Calculated properties

With GAM, we obtain for ordered Ba2Si0.5Ge0.5Te4 [Pm] (remark: doubtful) an electron band mass of 0.43 m_0.
With DFT-LDA, we obtain for a 2D sheet of Bi3Sb3S4Te5 [P1] (1 layer) an electron band mass of 0.12 m_0.
Calculations on ordered In0.2Al0.8As0.2Sb0.8 [R3m] with MS1 yield an electron band mass of 0.11 m_0.
Calculations on ordered Hf0.5Zr0.25Ti0.25PtS4 [C2/m] with r2SCAN+D3(BJ) yield an electron band mass of 0.56 m_0.